Simulation summary

We ran TASK on r2SCAN geometries on GaAs (F-43m) at a substitutional Si doping level of 8.1×10²⁰ cm⁻³ (Ga-site dopant fraction x = 3.7%) (neutral dopants arranged periodically, fixed undoped r2SCAN cell, without spin-orbit interaction) (remark: not checked against measurements) and found that its calculated E_g (undoped host) is 1.543 eV.
We ran LAK on r2SCAN geometries on an O atom (bonded to 3 Ga at 1.81 to 1.89 Å) in Ga2O3 (amorphous) (defect-free quenched configuration #1) (remark: such values missed their lab check; a learned potential made the glass) and found that its oxygen-17 quadrupolar coupling C_Q is 4.54 MHz.
We ran BEEF-vdW on rescaled rev-vdW-DF2 geometries on C in place of one Mo atom 4.4 Å below the Mo(110) surface (C relaxes off the site) (remark: the same calculation in rev-vdW-DF2 missed its lab check on pure metals) and found that its substitution energy of C for Mo (C referenced to gas-phase CH4 minus 2 H2, Mo to solid Mo) is 3.84 eV.
When a nearest-neighbor H_{i}–V_{O} pair in cubic In2O3 (charge +1, atom: O with 4 In at 2.11 to 2.28 Å, 2.7 Å from the defect) is calculated with PBEsol ΔSCF on r2SCAN geometries (remark: such values missed their lab check; the H fills the vacancy), the E_B(O 1s) − E_B(O 1s, perfect crystal) is 0.59 eV.
When a C atom (bonded to F and 2 C, and to Ir of the surface; one of 2 alike) of intact adsorbed hexafluorobutadiene on bare (111)-oriented iridium surface (surface coverage 0.98 nm⁻²) is calculated with PBEsol ΔSCF on r2SCAN+rVV10 geometries (remark: its lab check passed, but had no case like this), the C 1s binding energy (referenced to the Fermi level, calibrated to one measured line) is 285.52 eV.
We ran r2SCAN+rVV10 on baddeleyite-type TiO2 with 6 Hf for Ti in 8 formula units (one quasi-random cell, stress-free) (remark: not checked against measurements; these methods wrongly put other TiO2 phases below rutile; the baddeleyite-type cell's phonons weren't tested) and found that its ΔE vs. rutile is -105.9 meV per formula unit.
We ran PBEsol ΔSCF on r2SCAN geometries on a nearest-neighbor H_{i}–C_{O} pair in α-Al2O3 (R-3c) (charge +1, atom: C with 1 H at 1.08 Å, 1 O at 1.71 Å and 4 Al at 1.99 to 2.22 Å, part of the defect) (remark: such values missed their lab check; less sure, as charge may have moved towards the hole) and found that its ΔE_B(C 1s) relative to C_Al (q = +1) is -6.56 eV.
We ran optB88-vdW//r2SCAN+rVV10 on the reaction [S]* + Hf(OtBu)4 → OtBu* + [S]Hf(OtBu)3* (Hf(OtBu)4 = tetrakis(tert-butoxo)hafnium) at a full inhibitor layer of butanethiol (bound by BuSH → C4H9* + S* + ½ H2; 2.7 per nm²), less one molecule per cell, on W (110), bare (1.48 nm² supercell) (remark: not checked against measurements; the separated products may be too high) and found that its ΔE, separated reactants → separated products is 3.14 eV.
We ran r2SCAN on a nearest-neighbor N_{O}–C_{O} pair in HfZrO4 (Pc) (polar orthorhombic phase, alternating Hf and Zr (001) layers, charge state -1, one O site coordinated by 2 Hf (2.12–2.24 Å) and 2 Zr (2.15–2.26 Å), the other by 2 Zr (2.04–2.16 Å) and 1 Hf (2.13 Å)) and found that its net atomic charge from Bader analysis for one Zr atom 2.9 Å from the center of the defect is 2.54 e, its net atomic charge from Bader analysis for one O atom 3.1 Å from the center of the defect is -1.34 e, its net atomic charge from Bader analysis for one Hf atom 3.2 Å from the center of the defect is 2.63 e, its average Bader charge of 2 O atoms 3.3 Å from the defect center is -1.33 e, its net atomic charge from Bader analysis for one O atom 3.5 Å from the center of the defect is -1.34 e and its net atomic charge from Bader analysis for one Hf atom 3.6 Å from the center of the defect is 2.62 e.
We ran RPBE//r2SCAN+rVV10 on the reaction O-H* + SiMe3(OEt) → O-SiMe3* + EtOH (first ligand exchange) on alpha-cristobalite SiO2 (101) surface, single silanol coverage 4.9 /nm² (1.63 nm² surface cell) (remark: not checked against measurements) and found that its E_ads before reaction (negative = bound) is 0.04 eV, its energy of reaction between isolated reactants and isolated products is -0.04 eV, its energy of the adsorbed products relative to the separated reactants, before desorption is -0.23 eV and its energy of desorption of the gaseous product is 0.19 eV.
We ran scalar-relativistic MP2 on the Kr–Tl pair (neutral atoms, isolated) (classical trajectories on the repulsive branch of the lowest potential curve found, at the stated c.m. energy) (remark: not checked against measurements) and found that its cross section for momentum transfer at an energy of 100 eV is 5.49 Å², its cross section for momentum transfer at an energy of 300 eV is 3.46 Å², its cross section for momentum transfer at an energy of 1000 eV is 1.97 Å² and its cross section for momentum transfer at an energy of 3000 eV is 1.07 Å².
We ran HSE06 on r2SCAN geometries on an O atom (bonded to 2 In and 1 Ga at 1.95 to 2.10 Å) in amorphous 3:1:2 indium-gallium-zinc oxide (defect-free quenched configuration #1) (remark: such values missed their lab check; a learned potential made the glass) and found that its oxygen-17 quadrupolar coupling C_Q is 5.08 MHz.
We ran r2SCAN+rVV10 on a Cl atom (bonded to Mo; one of 2 alike) of intact adsorbed MoO2Cl2 on AlN(0001), with NH2 on three in four of the top Al atoms and NH3 on the rest (coverage 1.00 per nm²) (remark: the slab has an unscreened polarization field) and found that its internuclear distance of the chlorine-molybdenum bond is 2.29 Å and its vertical offset Δz from the highest non-H atom of the pre-adsorption surface is 4.8 Å.
When the 180° domain wall on (10-10) in wurtzite ZnS (the zigzag inversion boundary IDB*, at -4% biaxial strain across the polar axis) is calculated with r2SCAN+rVV10 (remark: not checked against measurements; small changes of the gap are unreliable), the calculated energy gap (of a single domain, on the supercell's k-mesh) is 2.7 eV, the calculated energy gap (with the walls, on the supercell's k-mesh) is 2.7 eV, the valence band maximum relative to that of a single domain is 0.00 eV and the conduction-band edge shift relative to a single domain is 0.08 eV.
When the reaction BC* → B* + C* on Ru(10-15) is calculated with rev-vdW-DF2 (remark: this method missed its lab check), the activation barrier relative to the adsorbed reactant is 1.08 eV.
When non-polar orthorhombic (Pbcn) HfO2 with Sn on 12.5% of the cation sites (stress-free, one quasi-random Hf28Sn4O64 cell) is calculated with HSE06 on r2SCAN+rVV10 geometries (remark: not checked against measurements), the ΔE_HOMO relative to the polar Pca2_1 phase, aligned at the anions is -0.37 eV and the ΔE_CBM vs polar Pca21 phase (anion alignment) is 0.01 eV.
When K on Zn's site in wurtzite ZnO (P63mc) is calculated with HSE06 (remark: a further charge may be stable; not checked against measurements), the most positive stable charge state is 0.00 e and the lowest thermodynamically stable charge state is -1 e.
We ran optB88-vdW//rev-vdW-DF2 on the reaction SiH3OH* → SiH3* + OH* on Si-terminated Mo3Si(110) (remark: the same calculation in rev-vdW-DF2 missed its lab check) and found that its activation barrier relative to the adsorbed reactant is 0.35 eV and its E_TS relative to the gas-phase reactant is -1.08 eV.
When the gas-phase dissociative electron attachment e⁻ + BCl2(NEt2) → BCl2⁻ + NEt2 is calculated with PBE0-D3(BJ)//ωB97X-D3(BJ) (remark: not checked against measurements), the thermochemical reaction threshold ΔE(0 K) is 4.00 eV.
We ran r2SCAN ΔSCF on W_{i} in 4H-SiC (P63mc) (4H polytype, charge +2, atom: W with 6 C at 2.09 to 2.42 Å and 6 Si at 2.24 to 2.66 Å, part of the defect) (remark: such values missed their lab check, which had only other elements) and found that its W 4f core-level binding energy shift relative to interstitial W in charge state 0 is 2.24 eV, its initial-state W 4f binding-energy shift with respect to the W interstitial with charge 0 is 2.23 eV and its final-state contribution to the W 4f core-level shift relative to interstitial W in charge state 0 is 0.01 eV.
We ran r2SCAN + Boltzmann transport with a constant mean free path on Ca2In (Pnma) (r²SCAN geometry, b < a < c setting) (remark: this method missed its lab check; the bands' parts of the mean Hall coefficient nearly cancel, so unequal scattering could change even its sign) and found that its ordinary low-field Hall coefficient R_H for B ∥ a at 295 K (negative for electrons) is -5.46 ×10⁻¹⁰ m³/C, its ordinary Hall coefficient for B ∥ b and ω_cτ ≪ 1 at 295 K (R_H < 0 for electrons) is -7.48 ×10⁻¹⁰ m³/C, its 295 K low-field ordinary Hall coefficient (B along c, electrons negative, holes positive) is -2.17 ×10⁻¹⁰ m³/C and its ordinary ⟨R_H⟩ (295 K, B → 0, orientation average) is -5.04 ×10⁻¹⁰ m³/C.
We ran r2SCAN+rVV10 on one He atom in amorphous phase of HfSiO4 (at rest in the lowest-energy site of one cell, centered 3.04 Å from the nearest atom of the pristine glass, shortest contact He–O 3.04 Å) (remark: a learned potential made the glass) and found that its ω_harm of the guest (highest mode, fixed host) is 110 cm-1 and its 2nd highest guest harmonic frequency in the frozen-host approximation is 80 cm-1.
When the reaction AlHI* → AlI* + H* on Al/Co-terminated CoAl(110) is calculated with optB88-vdW//rev-vdW-DF2 (remark: the same calculation in rev-vdW-DF2 missed its lab check), the activation barrier relative to the adsorbed reactant is 0.02 eV.
When a nearest-neighbor Si_{Hf}–N_{O} pair in m-HfO2 (charge +2, spin 1/2, on the O site with 3 Hf at a mean 2.08 Å, about C1 symmetry, nucleus: O with 3 Hf at 2.04 to 2.12 Å, 2.61 Å from the atom with the most spin) is calculated with DD-PBE0 on HSE06 geometries, the ¹⁷O Fermi contact term is -14.8 MHz, the axial component of the ¹⁷O hyperfine tensor, (A∥ − A_iso)/2 is -3.72 MHz, the quadrupolar coupling constant χ of oxygen-17 is -0.84 MHz and the Voronoi spin population of the atom is 0.023 electrons.